First-principles data

Crystal; Symmetry; Case; Method; Surface energy [J/m2]
AgAsO3(11-20); R-3; -; r2SCAN meta-GGA; 0.54
titanium niobium carbide TiNb2C2; C2/m; (001) surface; r2SCAN meta-GGA; 2.86
intermetallic V8Co(0001); R-3; -; r2SCAN meta-GGA; 2.58
Sb2AsS2(20-1); C2/m; -; r²SCAN+rVV10; 0.27